First-principles data

formula  space group  theory  energy of formation [eV/atom]
hafnium niobium carbide HfNbC2  P4/mmm, #123  r²SCAN  -0.9